Calculated properties

When dhcp Pd [P63/mmc] (+0.8% uniaxial strain along [11-20]) is calculated with LDA, the calculated bandgap energy is 0.0 eV. When unstrained Pd (phase not stated) is measured, the band gap is 0 eV (a metal, no gap).
We ran DD-r2SCANH on Ga4Al3PAs6 [R3m] (uniaxial strain ∥ [0001]: -1.5%) and found that its calculated bandgap energy is 1.8 eV.
We ran PBEsol+SOC on WSb2 [I4/mcm] and found that its calculated bandgap energy is 0.0 eV.
We ran AM05 on RbMgAsCl6 [P312] and found that its calculated bandgap energy is 3.6 eV.